Computed values

Task: estimate the r2SCAN result for LaY2Ag in P4/mmm.
Answer: La 5d orbital occupancy per atom 2.5, band center ε_5d − E_F of occupied La states -0.95 eV, La 4f orbital occupancy per atom 0.1, band center ε_4f − E_F of occupied La states -0.58 eV, Y 4d orbital occupancy per atom 2.0 and band center ε_4d − E_F of occupied Y states -1.25 eV

Task: estimate the r2SCAN+rVV10 result for monoclinic CH7N3O4S in No. 14.
Answer: N 2p orbital occupancy per atom 4.2, centroid of the occupied N 2p PDOS (E_VBM = 0) -4.70 eV, S 3p orbital occupancy per atom 1.3 and centroid of the occupied S 3p PDOS (E_VBM = 0) -6.19 eV

Task: estimate the r2SCAN result for Sr2GaGe3 in Cm.
Answer: Ge 4p orbital occupancy per atom 3.1 and band center ε_4p − E_F of occupied Ge states -2.86 eV

Task: estimate the r2SCAN result for rhombohedral zinc beryllium sulfide Zn3BeS4 in No. 160.
Answer: Zn 3d orbital occupancy per atom 10, centroid of the occupied Zn 3d PDOS (E_VBM = 0) -6.23 eV, S 3p orbital occupancy per atom 5.1 and centroid of the occupied S 3p PDOS (E_VBM = 0) -2.77 eV

Q: What does r2SCAN give for orthorhombic intermetallic Ca2PdSn6 in No. 38?
A: The Pd 4d orbital occupancy per atom is 9.4, the band center ε_4d − E_F of occupied Pd states is -3.50 eV, the Sn 5s orbital occupancy per atom is 1.5, the band center ε_5s − E_F of occupied Sn states is -7.17 eV, the Sn 5p orbital occupancy per atom is 2.8 and the band center ε_5p − E_F of occupied Sn states is -2.58 eV.

Task: estimate the r2SCAN+rVV10 result for C24H20CdN10O6 in P-1.
Answer: N 2p orbital occupancy per atom 3.0, centroid of the occupied N 2p PDOS (E_VBM = 0) -4.60 eV, H 1s orbital occupancy per atom 0.6 and centroid of the occupied H 1s PDOS (E_VBM = 0) -6.63 eV

Task: estimate the r2SCAN result for SrPdPtSn in R3m.
Answer: Sn 5p orbital occupancy per atom 3.1 and band center ε_5p − E_F of occupied Sn states -3.17 eV

Task: estimate the r2SCAN result for Ru2MnSn in Fm-3m.
Answer: Sn 5p orbital occupancy per atom 2.7 and band center ε_5p − E_F of occupied Sn states -4.09 eV

Task: estimate the r2SCAN+rVV10 result for rhombohedral potassium thallium plutonium selenide K4TlPu3Se8 in No. 166.
Answer: K 3p orbital occupancy per atom 6.0, band center ε_3p − E_F of occupied K states -13.98 eV, Tl 6s orbital occupancy per atom 1.6, band center ε_6s − E_F of occupied Tl states -4.87 eV, Tl 6p orbital occupancy per atom 1.3 and Pu 6d orbital occupancy per atom 2.1

Q: What does r2SCAN+rVV10 give for monoclinic C8H3Cl2CuNO4 in No. 14?
A: The Cu 3d orbital occupancy per atom is 9.2, the centroid of the occupied Cu 3d PDOS (E_VBM = 0) is -2.64 eV, the C 2p orbital occupancy per atom is 2.3, the centroid of the occupied C 2p PDOS (E_VBM = 0) is -5.79 eV, the O 2p orbital occupancy per atom is 4.6 and the centroid of the occupied O 2p PDOS (E_VBM = 0) is -4.72 eV.

Task: estimate the r2SCAN result for tetragonal Ba2 F1 Ga1 O3 in No. 129.
Answer: Ba 5p orbital occupancy per atom 5.9, centroid of the occupied Ba 5p PDOS (E_VBM = 0) -10.87 eV, Ga 4s orbital occupancy per atom 0.5, centroid of the occupied Ga 4s PDOS (E_VBM = 0) -5.79 eV, Ga 4p orbital occupancy per atom 0.8 and centroid of the occupied Ga 4p PDOS (E_VBM = 0) -3.49 eV

Task: estimate the r2SCAN+rVV10 result for monoclinic ammonium tin tribromide in No. 4.
Answer: Sn 5p orbital occupancy per atom 1.2, centroid of the occupied Sn 5p PDOS (E_VBM = 0) -3.37 eV, Br 4p orbital occupancy per atom 5.5 and centroid of the occupied Br 4p PDOS (E_VBM = 0) -2.46 eV

Q: What does r2SCAN give for cubic intermetallic TiCrRuAl in No. 216?
A: The Ti 3d orbital occupancy per atom is 2.9, the centroid of the occupied Ti 3d PDOS (E_VBM = 0) is -2.26 eV, the Cr 3d orbital occupancy per atom is 5.0, the centroid of the occupied Cr 3d PDOS (E_VBM = 0) is -2.53 eV, the Ru 4d orbital occupancy per atom is 7.5 and the centroid of the occupied Ru 4d PDOS (E_VBM = 0) is -2.73 eV.

Q: What does r2SCAN+rVV10 give for monoclinic C16H14Cl2N2O2 in No. 14?
A: The C 2p orbital occupancy per atom is 2.7, the centroid of the occupied C 2p PDOS (E_VBM = 0) is -4.83 eV, the H 1s orbital occupancy per atom is 0.7, the centroid of the occupied H 1s PDOS (E_VBM = 0) is -5.73 eV, the O 2p orbital occupancy per atom is 4.7 and the centroid of the occupied O 2p PDOS (E_VBM = 0) is -3.17 eV.

Task: estimate the r2SCAN+rVV10 result for orthorhombic bismuth scandium telluride BiSc4Te3 in No. 65.
Answer: Te 5s orbital occupancy per atom 1.7, band center ε_5s − E_F of occupied Te states -12.94 eV, Te 5p orbital occupancy per atom 4.7 and band center ε_5p − E_F of occupied Te states -4.63 eV

Q: What does r2SCAN give for cubic scandium zirconium nitride ScZr6N8 in No. 225?
A: The Sc 3d orbital occupancy per atom is 1.4, the band center ε_3d − E_F of occupied Sc states is -3.73 eV, the Zr 4d orbital occupancy per atom is 2.2, the band center ε_4d − E_F of occupied Zr states is -4.04 eV, the N 2p orbital occupancy per atom is 4.1 and the band center ε_2p − E_F of occupied N states is -4.09 eV.

Task: estimate the r2SCAN result for Mg14TiCu in Amm2.
Answer: Ti 3d orbital occupancy per atom 3.3, band center ε_3d − E_F of occupied Ti states -0.86 eV, Cu 3d orbital occupancy per atom 9.8 and band center ε_3d − E_F of occupied Cu states -2.78 eV

Q: What does r2SCAN give for monoclinic intermetallic CaZn3Ga2 in No. 12?
A: The Zn 3d orbital occupancy per atom is 10, the band center ε_3d − E_F of occupied Zn states is -7.62 eV, the Ga 4s orbital occupancy per atom is 1.5, the band center ε_4s − E_F of occupied Ga states is -6.56 eV, the Ga 4p orbital occupancy per atom is 3.4 and the band center ε_4p − E_F of occupied Ga states is -2.66 eV.

Q: What does r2SCAN give for Sr5Pt4 in Pnma?
A: The Pt 5d orbital occupancy per atom is 9.5 and the band center ε_5d − E_F of occupied Pt states is -2.57 eV.

Task: estimate the r2SCAN+rVV10 result for TiSnS4 in P2/m.
Answer: Ti 3d orbital occupancy per atom 2.5, band center ε_3d − E_F of occupied Ti states -2.81 eV, Sn 5s orbital occupancy per atom 1.1, band center ε_5s − E_F of occupied Sn states -8.29 eV, Sn 5p orbital occupancy per atom 2.0 and S 3p orbital occupancy per atom 4.6

Q: What does r2SCAN give for orthorhombic intermetallic Sc2Zn3Ga4 in No. 64?
A: The Sc 3d orbital occupancy per atom is 2.0, the band center ε_3d − E_F of occupied Sc states is -1.68 eV, the Zn 3d orbital occupancy per atom is 9.9, the band center ε_3d − E_F of occupied Zn states is -7.91 eV, the Ga 4s orbital occupancy per atom is 1.3 and the band center ε_4s − E_F of occupied Ga states is -6.73 eV.

Task: estimate the r2SCAN+rVV10 result for orthorhombic C4H6AgN3 in No. 33.
Answer: H 1s orbital occupancy per atom 0.7 and centroid of the occupied H 1s PDOS (E_VBM = 0) -5.90 eV

Q: What does r2SCAN+rVV10 give for triclinic C19H13ClN2O2 in No. 2?
A: The N 2p orbital occupancy per atom is 2.8, the centroid of the occupied N 2p PDOS (E_VBM = 0) is -6.03 eV, the Cl 3p orbital occupancy per atom is 5.1 and the centroid of the occupied Cl 3p PDOS (E_VBM = 0) is -4.15 eV.

Q: What does r2SCAN+rVV10 give for monoclinic potassium thallium neptunium telluride KTl3Np2Te6 in No. 12?
A: The Np 5f orbital occupancy per atom is 4.1, the band center ε_5f − E_F of occupied Np states is -0.86 eV, the Te 5s orbital occupancy per atom is 1.7, the band center ε_5s − E_F of occupied Te states is -10.48 eV, the Te 5p orbital occupancy per atom is 4.4 and the band center ε_5p − E_F of occupied Te states is -1.93 eV.